Calculations on TiHfCN [#123] (under biaxial strain of +1.5% in the (001) plane) with PET-OMAD-S (machine-learned potential) yield a cell volume per atom of 11.0 Å³ per atom. Calculations on VAu4Zn9 intermetallic [#12] with DFT (PBE) yield a unit-cell parameter a of 11.09 Å, a cell parameter along the b axis of 7.531 Å, a c-axis lattice parameter of 5.519 Å and a cell angle beta (conventional cell) of 98.40 °. Calculations on ordered Si0.5Ge0.5 [#8] with GW (G0W0 from PBE) (remark: doubtful: the step to a band edge, which was taken from another method's bands, may not hold here) yield a calculated direct gap E_g,dir of 0.863 eV. With MEAM (force field), we obtain for CoAl intermetallic [#166] (under biaxial strain of +0.5% in the (0001) plane) an elastic strain energy of 0.318 meV per atom and a mean in-plane stress σ_∥ (positive = tensile) of 0.789 GPa. With DFT (PBE), we obtain for Ru2CoPdSi8 [P2/m] a cell volume per atom of 15.0 Å³ per atom. Calculations on thallium indium phosphide (TlIn2P3) [#156] with DFT (PBEsol) yield a lowest zone-center optical phonon frequency (negative if imaginary) of 37.62 cm-1. Calculations on TiSn2S3Se3 [#156] (pressurized to 0.5 GPa) with DFT (PBEsol) yield an electronic DOS in a window of about ±0.2 eV centered on the Fermi energy of 0.109 states/eV per atom. With DFT (PBEsol), we obtain for an ultrathin sheet of ordered SnS1.8Se0.2 (under an in-plane biaxial strain of +1%) a direction-averaged hole mass m_h (harmonic mean) of 0.445 mₑ, an elastic strain energy of 2.023 meV per atom and a mean in-plane stress (σ_xx + σ_yy)/2 (negative in compression) of 0.868 N/m.